Compound & Case & experiment & Method & Workfunction [eV] \\
\hline
hexagonal close-packed Ag(10-10) & 7.5 Å thick & Ag (Fm-3m): work function = 4.26 eV (flagged relatively uncertain, photoemission) & r2SCAN & 4.40 \\